Simulation summary

Crystal  Space group  System  Functional  Mean electron mass [m_e]
Cl6Cu2Sn  R-3  2D form, 1-layer  vdW-DF-cx  0.88
Al4As4KO2Rb3  P1  -  DFT-HSE06  0.23
Cd3SeTe4Zn2  Imm2  -  r²SCAN+SOC  0.09
Nb4Fe2NiPtSn4  I-4  -  DFT-r2SCAN  0.82